Ni12Ga4C3 in Im-3m, #229; DFT-r2SCAN; atomic volume 10.6 Å³/atom
Sc4AlN3(109) surface in Pmmn, #59; DFT-r2SCAN; γ_surf 1.33 J m-2
Ba2CaH6(10-12) surface in P-3m1, #164; r²SCAN+rVV10; γ_surf 0.58 J m-2
Cd2(C4H3O2N2)2(C2O4)·2H2O in P21/c; derived from HSE06, and from the study of self-trapping (r²SCAN+rVV10, with the carrier's self-interaction removed), with any spin-orbit correction; calculated separation of the self-trapped hole level from the CBM (any SOC correction included in the gap) 3.07 eV
Ta4WGeB2 in I4/mcm, #140; DFT-r2SCAN; atomic volume 13.9 Å³/atom
Sr3SiO5(10-10) surface in P63mc, #186; DFT-r2SCAN; ionization potential 4.31 eV
ScHf3C4(100) surface in Pm-3m, #221; DFT-r2SCAN; γ_surf 1.82 J m-2
Rh5CuIn4Ga2 in Pmmn, #59; r²SCAN+rVV10; ΔH_f -0.45 eV/atom